DFT results

amorphous oxide with a metal composition of In:Ga:Zn = 3:1:1, Zn atom (bonded to 3 O and 1 H; to 4 O without the defect; 1.75 Å from the defect) at interstitial H (charge -1; as H on metal; nearest metals Zn at 1.6 Å, Zn at 1.7 Å, In at 2.6 Å, In at 2.7 Å and In at 3.5 Å) by r2SCAN meta-GGA (remark: not checked against measurements; a learned potential made the glass; usually not the lowest form at this charge; includes a lasting rearrangement of the glass; without the cell's charged background, about 0.2 eV higher per unit of positive charge; with the core hole its sign may differ) → ΔE_B(Zn 1s, initial state) with respect to the pristine-film Zn average 0.20 eV, initial-state Zn 1s core-level binding energy shift relative to the same atom in the defect-free structure 0.25 eV
amorphous InGaZnO4, Zn atom (bonded to 5 O; 2.72 Å from the defect) at interstitial H (charge +1; as a hydroxyl; nearest metals Zn at 2.2 Å, Ga at 2.3 Å, In at 2.4 Å, In at 2.6 Å and Zn at 2.7 Å) by r2SCAN meta-GGA (remark: not checked against measurements; a learned potential made the glass; without the cell's charged background, about 0.2 eV higher per unit of positive charge; with the core hole its sign may differ) → ΔE_B(Zn 1s, initial state) with respect to the pristine-film Zn average 0.12 eV, initial-state Zn 1s core-level binding energy shift relative to the same atom in the defect-free structure 0.09 eV
amorphous In-Zn-O with In:Zn = 1:3, Zn atom (bonded to 5 O; 3.70 Å from the defect) at an O vacancy holding one H (charge -1; as H on metal; the missing O was bonded to 1 In and 3 Zn; nearest metals Zn at 1.5 Å, Zn at 1.7 Å, Zn at 1.8 Å, Zn at 2.6 Å and Zn at 2.9 Å) by r2SCAN meta-GGA (remark: not checked against measurements; a learned potential made the glass; metals trap two of the electrons, and in HSE06 such forms are almost never as stable as charge +1; without the cell's charged background, about 0.2 eV higher per unit of positive charge; with the core hole its sign may differ) → ΔE_B(Zn 1s, initial state) with respect to the pristine-film Zn average -0.26 eV, initial-state Zn 1s core-level binding energy shift relative to the same atom in the defect-free structure 0.04 eV
amorphous In-Zn-O with In:Zn = 1:5, Zn atom (bonded to 4 O; 2.20 Å from the defect) at an O vacancy holding one H (charge +1; as H on metal; the missing O was bonded to 1 In and 4 Zn; nearest metals Zn at 1.8 Å, Zn at 2.2 Å, In at 2.2 Å, Zn at 2.6 Å and Zn at 2.7 Å) by r2SCAN meta-GGA (remark: not checked against measurements; a learned potential made the glass; without the cell's charged background, about 0.2 eV higher per unit of positive charge; with the core hole its sign may differ) → ΔE_B(Zn 1s, initial state) with respect to the pristine-film Zn average -0.07 eV, initial-state Zn 1s core-level binding energy shift relative to the same atom in the defect-free structure -0.11 eV
amorphous In-Zn-O with In:Zn = 5:1, Zn atom (bonded to 4 O; 3.19 Å from the defect) at an O vacancy holding two H (charge +2; as one H on metal and a hydroxyl; the missing O was bonded to 4 In and 1 Zn; nearest metals Zn at 2.0 Å, In at 2.3 Å, In at 2.6 Å, In at 2.7 Å and In at 2.8 Å) by r2SCAN meta-GGA (remark: not checked against measurements; a learned potential made the glass; without the cell's charged background, about 0.2 eV higher per unit of positive charge; with the core hole its sign may differ) → ΔE_B(Zn 1s, initial state) with respect to the pristine-film Zn average 0.25 eV, initial-state Zn 1s core-level binding energy shift relative to the same atom in the defect-free structure 0.07 eV
amorphous oxide with a metal composition of In:Ga:Zn = 2:1:3, Zn atom (bonded to 4 O; to 5 O without the defect; 3.13 Å from the defect) at an O vacancy holding one H (charge -1; as H on metal; the missing O was bonded to 1 In and 2 Zn; nearest metals Zn at 1.9 Å, Zn at 2.2 Å, In at 2.4 Å, In at 2.8 Å and Zn at 3.1 Å) by r2SCAN meta-GGA (remark: not checked against measurements; a learned potential made the glass; it may ionize in a larger cell; metals trap two of the electrons, and in HSE06 such forms are almost never as stable as charge +1; without the cell's charged background, about 0.2 eV higher per unit of positive charge; with the core hole its sign may differ) → ΔE_B(Zn 1s, initial state) with respect to the pristine-film Zn average -0.71 eV, initial-state Zn 1s core-level binding energy shift relative to the same atom in the defect-free structure 0.12 eV
amorphous oxide with a metal composition of In:Ga:Zn = 1:3:2, Zn atom (bonded to 4 O; 2.55 Å from the defect) at interstitial H (charge -1; as a hydroxyl; nearest metals Ga at 2.4 Å, Zn at 2.5 Å, In at 3.1 Å, Ga at 3.4 Å and Zn at 3.7 Å) by r2SCAN meta-GGA (remark: not checked against measurements; a learned potential made the glass; it may ionize in a larger cell; metals trap two of the electrons, and in HSE06 such forms are almost never as stable as charge +1; without the cell's charged background, about 0.2 eV higher per unit of positive charge; with the core hole its sign may differ) → ΔE_B(Zn 1s, initial state) with respect to the pristine-film Zn average 0.28 eV, initial-state Zn 1s core-level binding energy shift relative to the same atom in the defect-free structure 0.46 eV
amorphous In-Ga-Zn oxide (In:Ga:Zn = 5:1:6), Zn atom (bonded to 5 O; 3.88 Å from the defect) at interstitial H (charge -1; as H on metal; nearest metals Ga at 1.6 Å, Ga at 2.4 Å, Zn at 2.4 Å, Zn at 2.9 Å and In at 3.2 Å) by r2SCAN meta-GGA (remark: not checked against measurements; a learned potential made the glass; usually not the lowest form at this charge; without the cell's charged background, about 0.2 eV higher per unit of positive charge; with the core hole its sign may differ) → ΔE_B(Zn 1s, initial state) with respect to the pristine-film Zn average -0.06 eV, initial-state Zn 1s core-level binding energy shift relative to the same atom in the defect-free structure 0.13 eV